[r²SCAN+rVV10] C12H16Cl2MnN2O3 in P-1: E_f = -0.38 eV/atom
[r²SCAN+U+rVV10] Cu2(NO3)4·5H2O in C2/c: E_f = -0.77 eV/atom
[r²SCAN+rVV10] C22H8F8 in P-1: E_f = -0.32 eV/atom
[r2SCAN meta-GGA] Ni6RuPt in P4/mmm: E_f = 0.01 eV/atom
[r2SCAN meta-GGA] Ba3Ca3Cr2N8 in P212121: E_f = -1.12 eV/atom
[r2SCAN meta-GGA] Mg3Ir2In3 in P-62m: E_f = -0.27 eV/atom
[r²SCAN+rVV10] NiPt2Se6 in C2/m: E_f = -0.38 eV/atom
[r2SCAN meta-GGA] Sc2Co2Ni15 in R-3m: E_f = -0.13 eV/atom
[r2SCAN meta-GGA] Mg8Ni2In3 in Cmmm: E_f = -0.04 eV/atom
[r²SCAN+U+rVV10] Tl2VBr4 in Pbam: E_f = -1.04 eV/atom
[r²SCAN+U] CaLa2FeO6 in P-1: E_f = -2.96 eV/atom
[r2SCAN meta-GGA] Ta2Pt9Ag in P4/mmm: E_f = -0.56 eV/atom